DFT results

Calculations on Al3B3Sb4As2 in P3m1 (-2.4% biaxial strain in the (0001) plane) with AM05 yield a density of states within about 0.4 eV of the Fermi level of 0.181 states/eV per atom, an energy relative to the unstrained cell of 7.419 meV/atom and a mean in-plane stress, positive in tension of -2.605 GPa.

Calculations on MgLaYAl in P-43m with r2SCAN meta-GGA yield a density of states within about 0.4 eV of the Fermi level of 0.692 states/eV per atom and an energy relative to the F-43m order of 15.03 meV/atom.